{"formula": "NbRuGe", "sg": "#187", "xc": "r²SCAN", "K0 [GPa]": 223}